crystal; case; functional; remark; excess stress per surface in the direction of the 3.23 Å cell edge (positive values tensile) [N/m]; surface excess stress per side of the slab, at right angles to the 3.23 Å cell axis (negative if compressive) [N/m]; magnitude of the excess stress σ_xy per face (x along the 3.23 Å cell edge) [N/m]
freestanding ZnO thin film with (0001) orientation and 7 cation layers derived from the wurtzite structure (P63mc); before adsorption; r²SCAN+rVV10; "not checked against measurements; includes the effect of the field from its faces' net charge"; -4.66; -4.84; 0.15